Calculated properties

monoclinic TaV$_{3}$N$_{3}$ (C2/m, #12) was studied in BEEF-vdW, where its calculated VBM–CBM gap equals 0.00 eV. tetragonal FeBiO$_{4}$ (I4$_{1}$md, #109) was studied in HSE, where its calculated VBM–CBM gap equals 0.00 eV. Within HSE, the (001) surface plane of orthorhombic NbSn (Cmcm, #63) (4.4 Å film) is found to have a calculated VBM–CBM gap of 0.00 eV. The (100) surface of In4GaP4As (Imm2) (4.1 Å film) was studied in HSEsol, where its calculated VBM–CBM gap equals 1.96 eV.